DFT results

According to PBEsol, ordered AgBSe$_{1.5}$S$_{0.5}$ [P1, #1] has an incompressibility of 25 GPa.